Simulation summary

Q: What does TPSS give for Ti4AgAl3 in Pmmm?
A: The density of states within about 0.2 eV of the Fermi energy is 0.990 states/eV per atom.

Task: estimate the rVV10 result for NbMo₂Se₂Te₄ in P3m1, trigonal (under an applied pressure of 3 GPa).
Answer: density of states within about 0.2 eV of the Fermi energy 0.465 states/eV per atom

Task: estimate the r2SCAN meta-GGA result for Al₄N₃P in P3m1, trigonal (under an applied pressure of 9 GPa).
Answer: density of states within about 0.2 eV of the Fermi energy 0.037 states/eV per atom

Q: What does DFT (PBEsol) give for Zr₂InC in R3m, rhombohedral (fixed Nb₂InC cell)?
A: The density of states within about 0.2 eV of the Fermi energy is 0.371 states/eV per atom, the Fermi-surface average of v_F is 4.301 10⁵ m/s, the Drude plasma energy ħω_p averaged over directions is 3.899 eV, the in-plane Drude plasma frequency is 4.612 eV, the ω_p ∥ c is 1.756 eV and the ρ × λ (directional average) is 19.02 10⁻¹⁶ Ω m².

Q: What does DFT (PBEsol) give for VNb in Fd-3m?
A: The density of states within about 0.2 eV of the Fermi energy is 1.574 states/eV per atom and the Fermi-surface average of v_F is 4.057 10⁵ m/s.

Q: What does HSE06 hybrid DFT give for CoPdNi₄ in F-43m, cubic?
A: The density of states within about 0.2 eV of the Fermi energy is 0.443 states/eV per atom, the spin polarisation near the Fermi level is -41.31 % and the largest local magnetic moment (spin contribution) is 2.136 μ_B.

Q: What does DFT-LDA give for Zr4ZnInN2 in P-6m2?
A: The density of states within about 0.2 eV of the Fermi energy is 0.364 states/eV per atom.

Q: What does DFT (PBEsol) give for NbP2 in Immm?
A: The density of states within about 0.2 eV of the Fermi energy is 0.142 states/eV per atom, the Drude plasma energy ħω_p averaged over directions is 1.712 eV and the ρ × λ (directional average) is 71.65 10⁻¹⁶ Ω m².

Q: What does rMS-RPBEl give for tin(II) selenide (SnSe) in P3m1, trigonal (under biaxial strain of -2.4% in the (0001) plane)?
A: The density of states within about 0.2 eV of the Fermi energy is 0.049 states/eV per atom.

Task: estimate the DFT-LDA result for L12 TiCo₃ (+2.4% equibiaxial strain in (110), other strain components zero).
Answer: density of states within about 0.2 eV of the Fermi energy 1.357 states/eV per atom, Fermi-surface average of v_F 2.147 10⁵ m/s, spin polarisation near the Fermi level -60.50 % and largest local magnetic moment (spin contribution) 1.040 μ_B

Task: estimate the DFT-LDA result for TiCoAgCu in P4mm, tetragonal (under an applied pressure of 4 GPa).
Answer: density of states within about 0.2 eV of the Fermi energy 0.872 states/eV per atom and Fermi-surface average of v_F 2.341 10⁵ m/s

Q: What does DFT-LDA give for Sr₂Ru₂NiIrAs₄ in C222, orthorhombic (under biaxial strain of -3.6% in the (010) plane)?
A: The density of states within about 0.2 eV of the Fermi energy is 0.477 states/eV per atom, the strain energy E_s is 24.90 meV/atom and the average in-plane stress (σ_xx + σ_yy)/2 (tensile > 0) is -6.224 GPa.